r2SCAN+rVV10 run on C16H12BrN (space group C2) finished: mean Bader basin volume (C) = 10.7 Å³, mean Bader basin volume (H) = 6.5 Å³, mean Bader basin volume (N) = 21.9 Å³, mean Bader basin volume (Br) = 34.3 Å³
r2SCAN+rVV10 run on germanium ditelluride (space group C2/c) finished: mean Bader basin volume (Ge) = 19.3 Å³, mean Bader basin volume (Te) = 42.8 Å³
r2SCAN+rVV10 run on La4Bi3N2 (space group C2/m) finished: mean Bader basin volume (La) = 24.9 Å³, mean Bader basin volume (Bi) = 46.6 Å³, mean Bader basin volume (N) = 16.7 Å³
r2SCAN run on Rh2IrPt9 (space group P4/mmm) finished: mean Bader basin volume (Rh) = 13.4 Å³, mean Bader basin volume (Ir) = 14.9 Å³, mean Bader basin volume (Pt) = 15.3 Å³
r2SCAN run on LaAu3F12 (space group R-3c) finished: mean Bader basin volume (La) = 17.1 Å³, mean Bader basin volume (Au) = 19.5 Å³, mean Bader basin volume (F) = 14.9 Å³
r2SCAN run on VCr3 (space group Fm-3m) finished: mean Bader basin volume (V) = 11.5 Å³, mean Bader basin volume (Cr) = 13.3 Å³
r2SCAN run on BaAgO2 (space group Cmcm) finished: mean Bader basin volume (Ag) = 18.8 Å³, mean Bader basin volume (Ba) = 24.1 Å³, mean Bader basin volume (O) = 14.7 Å³
r2SCAN run on Ca2Au3Zn (space group Cm) finished: mean Bader basin volume (Ca) = 13.9 Å³, mean Bader basin volume (Au) = 28.4 Å³, mean Bader basin volume (Zn) = 17.3 Å³